Computed values

Compound  Space group  Functional  Volume per atom [Å³ per atom]
ordered HgSe0.25S0.75  P-43m  Stillinger-Weber (force field)  25.8